DFT results

DFT-r2SCAN gives cesium sodium niobium selenide (Cs2NaNbSe4) (#121) an average volume per atom of 35.6 Å^3/atom. DFT-HSE06 gives GePb2Te3 (#164) (at 4 GPa) an average volume per atom of 29.4 Å^3/atom.